{"formula": "normal spinel magnesium gallate", "case": "under biaxial strain of -2% in the (001) plane", "xc": "DFT-PBEsol", "electron effective mass [electron masses]": 0.29}